the reaction Ru(cymene)* → Ru* + cymene* on Ru(10-11) (cymene: p-cymene) was studied in harmonic transition-state theory on RPBE//rev-vdW-DF2 (remark: the path may rise further; only an estimate, as no saddle converged), where its lg(k_fwd/s⁻¹) at 200 °C equals -2.4, its lg(k_fwd/s⁻¹) at 300 °C equals 0.3, its lg(k_fwd/s⁻¹) at 400 °C equals 2.3 and its log10 of the reverse rate constant in s⁻¹ at 300 °C, per site at unit coverages equals 3.2.

Within harmonic transition-state theory on RPBE//rev-vdW-DF2, the elementary step CHCHCH* → C2H2* + CH* on the Ni/Si termination of NiSi(111) in the presence of 13.0 preadsorbed Si atoms/nm² (1.16 nm² cell) is found to have a lg(k_fwd/s⁻¹) at 200 °C of -5.3, a lg(k_fwd/s⁻¹) at 300 °C of -2.1, a lg(k_fwd/s⁻¹) at 400 °C of 0.2 and a log10 of the reverse rate constant in s⁻¹ at 300 °C, per site at unit coverages of 1.9.

Within harmonic transition-state theory on rev-vdW-DF2, the reaction H2* + Cl* → HCl* + H* on Ir(111) precovered with 5.8 I per nm² (1.03 nm² cell) (remark: this method missed its lab check on clean surfaces' barriers; an adsorbed state may be short-lived; only a state on top of the layer, and a chemisorbed one may have been missed) is found to have a log10 k_fwd (s⁻¹ per site, unit coverages) at 200 °C of 4.5, a log10 k_fwd (s⁻¹ per site, unit coverages) at 300 °C of 5.5 and a log10 k_fwd (s⁻¹ per site, unit coverages) at 400 °C of 6.1.

Within harmonic transition-state theory on r2SCAN+rVV10//rev-vdW-DF2, the dissociation step *SiH2OH → *SiH2 + *OH on the (111) facet of Mo (remark: the same calculation in rev-vdW-DF2 missed its lab check on barriers) is found to have a lg(k_fwd/s⁻¹) at 200 °C of 6.6, a lg(k_fwd/s⁻¹) at 300 °C of 7.9, a lg(k_fwd/s⁻¹) at 400 °C of 8.7 and a log10 of the reverse rate constant in s⁻¹ at 300 °C, per site at unit coverages of 6.0.

Within harmonic transition-state theory on optB88-vdW//rev-vdW-DF2, the decomposition of adsorbed BH2N(C(CH3)(NCH(CH3)2))(CH(CH3)2) to adsorbed BHN(C(CH3)(NCH(CH3)2))(CH(CH3)2) and adsorbed H on Co(0001) (remark: the same calculation in rev-vdW-DF2 missed its lab check on barriers) is found to have a lg(k_fwd/s⁻¹) at 200 °C of 8.0, a lg(k_fwd/s⁻¹) at 300 °C of 8.8, a lg(k_fwd/s⁻¹) at 400 °C of 9.3, a log10 of the reverse rate constant in s⁻¹ at 300 °C, per site at unit coverages of 7.5 and a reactive sticking coefficient at 300 °C (log10) of 0.0.

Within harmonic transition-state theory on optB88-vdW//rev-vdW-DF2, the reaction HCl* + O* → OH* + Cl* on Al-terminated θ-CuAl2(001) (remark: the same calculation in rev-vdW-DF2 missed its lab check on barriers; no saddle, as the path falls straight to the products) is found to have a log10 k_fwd (s⁻¹ per site, unit coverages) at 200 °C of 12.7, a log10 k_fwd (s⁻¹ per site, unit coverages) at 300 °C of 12.6 and a log10 k_fwd (s⁻¹ per site, unit coverages) at 400 °C of 12.5.

the reaction CHC* + O* → C2* + OH* on Rh(111) was studied in harmonic transition-state theory on r2SCAN+rVV10//rev-vdW-DF2 (remark: the same calculation in rev-vdW-DF2 missed its lab check on barriers; the slab's lower magnetic state isn't used), where its log10 k_fwd (s⁻¹ per site, unit coverages) at 200 °C equals -4.2, its log10 k_fwd (s⁻¹ per site, unit coverages) at 300 °C equals -1.1, its log10 k_fwd (s⁻¹ per site, unit coverages) at 400 °C equals 1.0 and its log10 of the reverse rate constant in s⁻¹ at 300 °C, per site at unit coverages equals 5.2.

Within harmonic transition-state theory on rev-vdW-DF2, the reaction Ni(acac)2* → Ni(CH3C(O)CC(CH3)O)(acac)* + H* on Al/Ni-terminated NiAl(110) precovered with 1.2 acac per nm² (1.64 nm² cell, acac: acetylacetonate) (remark: this method missed its lab check on clean surfaces' barriers; may be too fast, as any rise to the separated fragments isn't counted) is found to have a lg(k_fwd/s⁻¹) at 200 °C of -4.5, a lg(k_fwd/s⁻¹) at 300 °C of -1.8 and a lg(k_fwd/s⁻¹) at 400 °C of 0.1.

the reaction Ti(CH3)* + H* → Ti* + CH4* on N/Ti-terminated TiN(100) was studied in harmonic transition-state theory on RPBE//rev-vdW-DF2 (remark: the saddle is only one stage's, and another may be higher; a lower minimum lies just before the saddle; DFT didn't follow the whole path), where its log10 k_fwd (s⁻¹ per site, unit coverages) at 200 °C equals 12.5, its log10 k_fwd (s⁻¹ per site, unit coverages) at 300 °C equals 12.7 and its log10 k_fwd (s⁻¹ per site, unit coverages) at 400 °C equals 12.8.

Within harmonic transition-state theory on r2SCAN+rVV10//rev-vdW-DF2, HI* → H* + I* on Si-terminated tetragonal MoSi2(112) (remark: the same calculation in rev-vdW-DF2 missed its lab check on barriers) is found to have a lg(k_fwd/s⁻¹) at 200 °C of 11.8, a lg(k_fwd/s⁻¹) at 300 °C of 11.8, a lg(k_fwd/s⁻¹) at 400 °C of 11.8, a log10 of the reverse rate constant in s⁻¹ at 300 °C, per site at unit coverages of -4.5 and a reactive sticking coefficient at 300 °C (log10) of -0.3.

Within harmonic transition-state theory on rev-vdW-DF2, surface decomposition of CH3CHCHC* to CH2CHCHC* + H* on the Si termination of NbSi2(10-12) (remark: this method missed its lab check on barriers) is found to have a lg(k_fwd/s⁻¹) at 200 °C of 0.6, a lg(k_fwd/s⁻¹) at 300 °C of 2.9, a lg(k_fwd/s⁻¹) at 400 °C of 4.4 and a log10 of the reverse rate constant in s⁻¹ at 300 °C, per site at unit coverages of 3.7.

Within harmonic transition-state theory on rev-vdW-DF2, CH3CH2CH2C* → CH3CH2CHC* + H* on Al/Rh-terminated RhAl(110) (remark: this method missed its lab check on barriers) is found to have a lg(k_fwd/s⁻¹) at 200 °C of 8.3, a lg(k_fwd/s⁻¹) at 300 °C of 9.0, a lg(k_fwd/s⁻¹) at 400 °C of 9.5 and a log10 of the reverse rate constant in s⁻¹ at 300 °C, per site at unit coverages of 6.4.